Crystal; Case; Theory; Remark; Relative electronic energy of the singlet (triplet = 0) [eV]
gaseous VCp(OH)⁺; triplet, cation of: (cyclopentadienyl)(hydroxo)vanadium; PBE0-D3(BJ)//ωB97X-D3(BJ); the singlet is spin-contaminated, so the true gap is probably about twice this; 0.31
gaseous MnCp(CO)(CNMe); name: carbonyl(cyclopentadienyl)(methyl isocyanide)manganese; ωB97M-V//ωB97X-D3(BJ); "the singlet is spin-contaminated, so the true gap may differ much; a ground state's spin is unsure"; 0.34
gaseous MnCp(CO)(SMe2); name: carbonyl(cyclopentadienyl)(dimethyl sulfide)manganese; PBE0-D3(BJ)//ωB97X-D3(BJ); the singlet is spin-contaminated, so the true gap is probably about twice this; 0.37
gaseous V(NHMe)4⁻; triplet, anion of: tetrakis(methylamido)vanadium; B2GP-PLYP-D3(BJ)//ωB97X-D3(BJ); the singlet is spin-contaminated, so the true gap is probably about twice this; 0.52
gaseous Ni(OH)(dmap); name: (1-dimethylamino-2-propoxo)(hydroxo)nickel; PBE0-D3(BJ)//ωB97X-D3(BJ); the singlet is spin-contaminated, so the true gap may differ much; 0.53
gaseous WCl5(py)⁻; triplet, anion of: pentachloro(pyridine)tungsten; ωB97M-V//ωB97X-D3(BJ); the singlet is spin-contaminated, so the true gap is probably about twice this; 0.33